Calculated properties

Mg$_{5}$Sc$_{3}$ intermetallic [No. 139] / GGA-PBEsol / density of states N(E) averaged over approximately E$_{F}$ ± 0.2 eV 0.916 states/eV per atom / G$_{Hill}$ 27.24 GPa / aggregate Young's modulus Y (VRH) 68.74 GPa / elastic modulus C$_{11}$ 102.7 GPa / elastic modulus C$_{12}$ -2.11 GPa / elastic modulus C$_{13}$ 42.93 GPa
Ca$_{2}$ZnNi$_{2}$ intermetallic [No. 71], with the lattice vectors of Ca$_{2}$MgNi$_{2}$ / GGA-PBEsol / density of states N(E) averaged over approximately E$_{F}$ ± 0.2 eV 0.507 states/eV per atom
Zr2S [P63/mmc], +1.5% uniaxial strain along [0001] / PET-OMAD-S (machine-learned potential) / minimum optical phonon frequency ω$_{min}$ at the Γ point (imaginary modes negative) 62.37 1/cm
strontium hafnium fluoride (SrHfF$_{6}$) [No. 166] / r²SCAN / heat of formation -4.1 eV atom⁻¹
francium potassium iodide (FrK$_{3}$I$_{4}$) [No. 65] / HISS+SOC / bulk modulus B 11 GPa
ordered Zr$_{0.5}$Ti$_{0.5}$Si [No. 31] / LDA / calculated energy gap 0.0 eV
Pd$_{9}$Ag$_{2}$Au intermetallic [No. 164] / r²SCAN / density of states N(E) averaged over approximately E$_{F}$ ± 0.4 eV 0.998 states/eV per atom / maximum zone-centre phonon frequency ω$_{max}$ of the modelled cell 207.2 1/cm / ΔH$_{mix}$ relative to Pd$_{3}$Ag (Pm-3m) and Pd$_{3}$Au (Pm-3m) -2.877 meV atom⁻¹
Hf$_{2}$Ti$_{2}$CN$_{3}$ [No. 47] / GGA-PBEsol / ρ(300 K) 15 μΩ·cm